With r2SCAN+U+rVV10, we obtain for CrAg2KCl6 (No. 146) a CBM effective mass of 11.00 m₀. With r2SCAN+SOC, we obtain for ZrGaAcO5 (No. 15) an electronic band gap at the r2SCAN+SOC level of 4.57 eV. With r2SCAN+rVV10, we obtain for Mo3TlSe3 (No. 176) an average Tl Bader charge of 0.61 e, an average Mo Bader charge of 0.64 e and an average Se Bader charge of -0.85 e. With DFT-r2SCAN, we obtain for Ru2Ag2O7 (No. 12) a B/G ratio of 4.97, a P-wave velocity V_P of 4.09 km/s, a transverse wave speed c_T of 1.63 km/s, a Debye sound velocity v_D of 1.85 km/s, a Debye temp. of 221 K and an amorphous limit of the lattice thermal conductivity of 0.66 W/m·K.